According to r2SCAN, B in hcp Ru at the symmetric tilt grain boundary with boundary plane (11-23) and rotation axis [1-100] (substituting for Ru 1.2 Å from the boundary plane, one solute atom per 0.83 nm²) (remark: this method missed its lab check) has a segregation energy relative to an interstitial site in bulk Ru (negative = favorable segregation) of -0.58 eV.